DFT results

[BLYP] Rh7Cu5 (space group P3m1, no. 156): theoretical band gap = 0.0 eV
[GGA-PBEsol] SnGe (space group C2/m, no. 12), +0.8% isotropic strain within the (001) plane: theoretical band gap = 0.0 eV
[HSE] InAl2GaP3Sb (space group Imm2): theoretical band gap = 1.2 eV
[PBEsol+DMFT] ZrCuF6 (space group P-3, no. 147): theoretical band gap = 3.5 eV